First-principles data

| compound | space group | functional | result |
|---|---|---|---|
| Cu6Al5 | Cmmm | r²SCAN | density 5.81 g/cm³; energy above competing phases 86 meV/atom; cohesive energy 3.91 eV/atom; states at Fermi level 0.20 per eV per atom |
| Ag3SbSe2S2 | C2 | r2SCAN+rVV10 | density 5.69 g/cm³; energy above competing phases 44 meV/atom; cohesive energy 3.11 eV/atom |
| Cu3RbTe2 | C2/m | r2SCAN+rVV10 | density 6.20 g/cm³; energy above competing phases 28 meV/atom; cohesive energy 3.43 eV/atom |
| Ce2Ir12Ge7 | P-6 | r²SCAN | density 15.21 g/cm³; energy above competing phases 15 meV/atom; cohesive energy 6.25 eV/atom; states at Fermi level 0.50 per eV per atom |